formula; symmetry; case; functional; remark; result
rhombohedral Mo3S5Se; #146; with the lattice vectors of Zr3S5Se; PBEsol+DMFT; -; "highest long-lived on-site d-electron moment in the paramagnetic (PM) phase 0.080 Bohr magnetons; maximum short-time (τ = 0) d-shell moment 1.712 Bohr magnetons"
tetragonal Ca2SrZn; #123; -; PET-OMat-S (machine-learned potential); without LO-TO splitting; highest Γ-point phonon frequency 158 cm^-1
rhombohedral CoF6Mo; #148; -; DFT-PBEsol; "not the ground state; without LO-TO splitting"; highest Γ-point phonon frequency 533 cm^-1
SrLaO4; Cm; -; HSEsol; -; density of states within about 0.2 eV of the Fermi energy 0.484 states/eV per atom
monoclinic AlCsCuF6; #5; -; DFT-HSE06; -; E_form -2.95 eV atom⁻¹
orthorhombic Rh5Ti; #65; uniaxially strained by -2% along [001]; DFT-PBEsol; -; lowest optical phonon frequency at Γ (imaginary shown as negative) 137.6 cm^-1
BaLa2O4; Cmcm; -; HSE06+BSE; -; index of refraction at 589 nm (excitons included) 2.105
trigonal ordered HgBeS0.5Se1.5; #156; -; DFT-r2SCAN; without LO-TO splitting; highest Γ-point phonon frequency 606 cm^-1